We ran r2SCAN meta-GGA on Tc3Sm2Si4 (P-1) (remark: 4f moments left out) and found that its magnetization M is 0.00 μB/atom.
We ran r2SCAN meta-GGA on MnCu4Te4 (I-42m) and found that its polarization-dependent reflectance difference (633 nm) is 1 points, its mean imaginary relative permittivity ε″ due to interband transitions in the 800–2500 nm range is 9.6, its average 700–1350 nm optical absorption per particle volume for a small spherical nanoparticle in water is 20.2 μm² per μm³ and its average 400–700 nm optical absorption per particle volume for a small spherical nanoparticle in water is 11.7 μm² per μm³.
When Sc4AsS2 (Cmcm) is calculated with r2SCAN meta-GGA, the atomic volume is 19.2 Å³ per atom.
We ran HSE06 hybrid DFT on GaHg2CuS4 (I-42m) (temperature: 300) and found that its c-axis lattice thermal conductivity at room temperature from the Boltzmann transport equation with HSE06 is 1.18 W/m·K.
When CuZrMg2 (P4/nmm) is calculated with r2SCAN meta-GGA, the shear modulus μ is 41 GPa and the modulus of elasticity in tension is 100 GPa.
When Sr2Ir2Zn (Immm) is calculated with r2SCAN meta-GGA (remark: the magnetic order is undecided), the magnetization M is 0.14 μB/atom.
When GaSI (Pca21) is calculated with r2SCAN, of the electrons alone, at long wavelengths, the linear birefringence is 0.088 and the refractive index n is 2.165.
We ran r2SCAN meta-GGA on RhTiSi (Pnma) and found that its compression modulus is 202 GPa.
We ran HSE06 hybrid DFT on BiMg2O6As (Cmcm) and found that its atomic volume is 13.2 Å³ per atom.
When the Sn2Zn2Ba(112) surface (P4/nmm) is calculated with r2SCAN meta-GGA, the E_vac − EF is 3.70 eV.
When GaGeSe (R-3m) is calculated with HSE06 hybrid DFT, the HSE06 Fermi surface complexity factor for electrons is 0.9, the HSE06 electron effective mass along the lightest direction is 0.11 m_0, the HSE06 electron effective mass along the heaviest direction is 0.13 m_0, the smallest HSE06 direct gap between the first and second conduction bands near the band edge is 1.02 eV, the assured Fermi surface complexity factor for electrons from HSE06 is 0.9 and the assured m*_DOS,e (HSE06) is 0.12 m_0.
We ran r2SCAN+rVV10 on Nb5KTe8 (C2/m) and found that its mean imaginary relative permittivity ε″ due to interband transitions in the 800–2500 nm range is 16.1, its average 700–1350 nm optical absorption per particle volume for a small spherical nanoparticle in water is 5.0 μm² per μm³ and its average 400–700 nm optical absorption per particle volume for a small spherical nanoparticle in water is 12.3 μm² per μm³.